Calculated properties

## rutile TiO2 (P42/mnm), Al on Ti's site next to Ga on Ti's site, charge -1, spin 1/2, about C1 symmetry, nucleus: Ti with 6 O at 1.88 to 2.01 Å, 4.52 Å from the atom with the most spin
hybrid DFT (HSE06) results
remark: this charge is never the stable one
⁴⁷Ti hyperfine matrix eigenvalue with the smallest absolute value: -0.12 MHz
principal titanium-47 hyperfine parameter of intermediate magnitude: -0.14 MHz
largest-magnitude principal value of the ⁴⁷Ti hyperfine tensor: -0.60 MHz
core-polarization contribution to the ⁴⁷Ti isotropic hyperfine coupling: 0.00 MHz

## tetragonal strontium titanate, magnesium-for-titanium substitution adjacent to a hydrogen interstitial defect, charge 0, spin 1/2, about C1 symmetry, nucleus: Ti with 6 O at 1.85 to 2.08 Å, 2.02 Å from the atom with the most spin
hybrid DFT (HSE06) results
remark: this charge is never the stable one; some of the distortion may be the host's own
⁴⁷Ti hyperfine matrix eigenvalue with the smallest absolute value: 3.24 MHz
principal titanium-47 hyperfine parameter of intermediate magnitude: 3.94 MHz
largest-magnitude principal value of the ⁴⁷Ti hyperfine tensor: 4.16 MHz
core-polarization contribution to the ⁴⁷Ti isotropic hyperfine coupling: -1.54 MHz